When monoclinic Sr3FeSb2O9 (C2/m) is calculated with hybrid DFT (HSE06), the calculated VBM–CBM gap is 0.18 eV.
We ran hybrid DFT (HSE06) on monoclinic Cs2CrCl4F2 (C2/m) and found that its calculated VBM–CBM gap is 1.87 eV.
When orthorhombic CsCuHfSe2S (Cmcm) is calculated with hybrid DFT (HSE06), the calculated VBM–CBM gap is 1.35 eV.
When orthorhombic Lu5Re2C7 (Cmmm) is calculated with DFT (r2SCAN), the calculated VBM–CBM gap is 0.00 eV.